DFT results

Calculations on Se_B in hexagonal hafnium diboride (1 in 16) with r2SCAN yield a DOS within ~0.4 eV of EF of 0.231 states/eV per atom.